Calculated properties

[r²SCAN+U] BaFeF6 in R-3m, rhombohedral: volume = 14.0 Å³/atom
[r²SCAN] MoRhP in Pnma, orthorhombic: volume = 13.6 Å³/atom